Heusler Rh2CuSn [Fm-3m] by DFT (PBEsol) → lowest optical phonon at the zone centre (negative if imaginary) 169.5 cm⁻¹
V2Mn3Al [P4/mmm] by DFT (PBEsol) → lowest optical phonon at the zone centre (negative if imaginary) 132.2 cm⁻¹
niobium iridium silicide NbIrSi [F4̄3m], at the lattice parameters of NbIrGe by PBE0+SOC → lowest optical phonon at the zone centre (negative if imaginary) 222.9 cm⁻¹
Ni-Cu compound Ni₇Cu [Fm3̄m], at the lattice parameters of Ni₇Ag by MACE-MPA-0 (machine-learned potential) → lowest optical phonon at the zone centre (negative if imaginary) 114.8 cm⁻¹
Y2ScInN4 [P4/mmm] by DFT (PBEsol) → lowest optical phonon at the zone centre (negative if imaginary) -149.2 cm⁻¹
MgHg₄STe₄ [I4̄m2] by DFT (r2SCAN) → lowest optical phonon at the zone centre (negative if imaginary) 10.34 cm⁻¹
Ce4Mn4SiGe3 [I4mm], at 15 GPa by MACE-MPA-0 (machine-learned potential) → lowest optical phonon at the zone centre (negative if imaginary) 64.42 cm⁻¹
Hg₅Se₄Te [R3m] by DFT (r2SCAN) → lowest optical phonon at the zone centre (negative if imaginary) 14.86 cm⁻¹